Computed values

Formula; Space group; System; Method; Remark; Result
antifluorite Mg2Si(111) covered by δ-NbN(100); -; -; r²SCAN+rVV10 with HSE06 band edges; this method failed a lab check: a barrier's change between two metals on one substrate; "electron barrier -0.0264 eV; hole barrier 0.564 eV"
P63/mmc LiNbO2(0001) on Pnma Ca2Ge(100); -; -; r²SCAN+rVV10; -; "work of separation 1.50 J/m²; shortest distance across 2.40 Å; interface dipole -2.24 eV"
hexagonal Mn3Ge; P63/mmc; (30-31) surface; r2SCAN meta-GGA; -; work function 4.3 eV
Ru2Si–Si(001) interface, with interfacial Te; -; -; r2SCAN meta-GGA; -; interface energy 0.116 J/m²
ZrSSe/WTeS vdW heterojunction; -; -; r²SCAN+rVV10 with HSE06 band edges; -; electron barrier from the lower sheet into the upper -0.541 eV
F-43m InP(110) on C2/m HgCdO2(11-1); -; -; r²SCAN+rVV10; -; "work of separation 1.09 J/m²; shortest distance across 1.60 Å; interface dipole 0.642 eV"
fcc Al(110) on a C15 YPt2(110) substrate; -; -; r²SCAN+rVV10; -; "work of separation 3.75 J/m²; shortest distance across 2.40 Å; contact potential -0.170 eV"
δ-NbN(100) on a cubic NbC(100) substrate; -; -; r²SCAN+rVV10; -; "work of separation 3.39 J/m²; shortest distance across 2.18 Å; contact potential -0.472 eV"
Ba–Ge(111) interface; -; -; r²SCAN with HSE06 band edges; -; "electron barrier 0.739 eV; hole barrier -0.0868 eV"
P42/mnm MgF2(110) on P-4m2 AlInAs2(100) [zincblende (110)]; -; -; r²SCAN+rVV10 with HSE06 band edges; -; "valence offset (film less substrate) -5.91 eV; conduction offset (film less substrate) 2.32 eV"
AlIr/amorphous HfO2 interface; -; -; r²SCAN with HSE06 band edges; "a learned potential made the glass; doubtful"; hole barrier 3.94 eV
orthorhombic Y3TaO7(100) on a SiC(110) (F-43m) substrate; -; -; r²SCAN+rVV10; -; "work of separation 1.57 J/m²; shortest distance across 1.67 Å; interface dipole -2.74 eV"
tetragonal PrOI(001)/rhombohedral Al2O3(0001) heterojunction; -; -; r²SCAN+rVV10 with HSE06 band edges; 4f levels left out; "valence offset (film less substrate) 0.0687 eV; conduction offset (film less substrate) -3.81 eV"
tetragonal BaWO4(001) on a cubic Ge(100) substrate; -; -; r²SCAN+rVV10; -; "work of separation 0.645 J/m²; shortest distance across 2.01 Å; interface dipole -1.31 eV"
Cmc21 Rb2S3(110) on Fd-3m Si(111); -; -; r²SCAN+rVV10; -; shortest distance across 2.24 Å
rhombohedral LaAlO3(10-14) on a cubic ZnS(110) substrate; -; -; r²SCAN+rVV10; -; "work of separation 1.38 J/m²; shortest distance across 1.99 Å; interface dipole -1.45 eV"
hexagonal Mg(10-10) on a hexagonal ZrNi3(10-11) substrate; -; -; r²SCAN+rVV10; -; "work of separation 3.39 J/m²; shortest distance across 2.44 Å; contact potential -1.02 eV"
Ti2Ni2Si3; Cmcm; -; r2SCAN meta-GGA; -; magnetic moment 0.0 μB per atom
cubic Li2Se(110) on a cubic ScNiSb(110) substrate; -; -; r²SCAN+rVV10; -; "work of separation 1.26 J/m²; shortest distance across 2.60 Å; interface dipole -1.45 eV"
tetragonal TlInSe2(100) on an orthorhombic Ag3PSe4(010) substrate; -; -; r²SCAN+rVV10; -; "work of separation 0.323 J/m²; shortest distance across 2.87 Å; interface dipole -0.179 eV"
interface of Ge0.28125Si0.71875 with Ge0.1875Si0.8125 grown on Si(001); -; -; HSE06 + SOC; -; "electron barrier from the first layer into the second -0.0327 eV; hole barrier from the first layer into the second 0.0984 eV; theoretical first layer's gap 0.915 eV; theoretical second layer's gap 0.980 eV"
BeTi on amorphous Al2O3; -; -; r2SCAN meta-GGA; "a learned potential made the glass; this method failed a lab check: effective work function on HfO₂"; effective work function 3.72 eV
cubic FeNi3(100) on a fcc Cu(100) substrate, lattice match 2; -; -; r²SCAN+rVV10; -; "work of separation 4.79 J/m²; shortest distance across 2.49 Å; contact potential 0.128 eV"
Pm-3m Ni3Si(111) on Pm-3m Ni3Ge(111); -; -; r²SCAN+rVV10; -; "work of separation 4.68 J/m²; shortest distance across 2.43 Å; contact potential 0.0360 eV"